DFT results

DFT (r2SCAN) gives Sr3SnSe in Pm-3m a density of 3.926 g/cm³, an average nearest-neighbor distance ⟨d$_{NN}$⟩ of 3.139 Å, a lattice constant a of 5.797 Å and a mean Se-site bond distance (CN = 6) of 2.899 Å.